| Formula | Symmetry | Theory | Bulk modulus [GPa] |
|---|---|---|---|
| Ca3Pt2Bi3 | Cmcm, No. 63 | r2SCAN+rVV10 | 65 |
| In5SnAs3Te | P1, No. 1 | r2SCAN+rVV10 | 50 |
| Ta2VC3 | C2/m, No. 12 | r2SCAN meta-GGA | 295 |
| YNbNi2Sn2 | R3m, No. 160 | r2SCAN meta-GGA | 113 |